When monoclinic Mg$_2$FeNb$_2$O$_8$ (space group C2/c) is calculated with r2SCAN+U, the Λ$_{50}$ (r2SCAN+U phonon BTE, 300 K) is 21.5 nm and the r2SCAN+U BTE 4ph share of heat-carrying phonon scattering at T = 300 K is 5.0 %.
When Cs2LiIr(CN)6 (space group Fm-3m) is calculated with r2SCAN, the K$_0$ is 28 GPa.